First-principles data

## HfCo2NiSi5 (P3m1, trigonal), Ge substituting for Si (site 5 of 5), 1 in 20
DFT (r2SCAN) results
a-axis length: 3.865 Å
length of lattice vector c: 9.677 Å
average of the 4 shortest interatomic distances from the doping site: 2.374 Å
per-atom volume change ΔV/V0: 0.574 %

## Zr2MoGe6 (C222, orthorhombic), neutral Mo on the Zr site, 36-atom cell, from the pure elements
DFT (PBEsol) results
defect formation energy: 1.49 eV

## FeIr3 (Pm-3m, cubic), Sn substituting for Fe, 1 in 8
TM results
remark: doubtful
DOS within ~0.4 eV of EF: 1.021 states/eV per atom
total spin magnetic moment of the cell: 21.57 μ_B
maximum site-projected spin moment: 2.783 μ_B

## RuIr2Co (P4/mmm, tetragonal), (110)-oriented surface, 5.7 Å film
DFT (PBEsol) results
workfunction: 5.28 eV